Simulation summary

| compound | space group | system | functional | remark | frequency of the lowest Γ-point optical mode (negative values denote imaginary frequencies) [cm-1] |
|---|---|---|---|---|---|
| BaMnGe | P4/nmm | at 2 gigapascals | SevenNet-l3i5 (machine-learned potential) | doubtful: it relaxed to a cell whose proportions differ from the given one's by over 8% | 66.29 |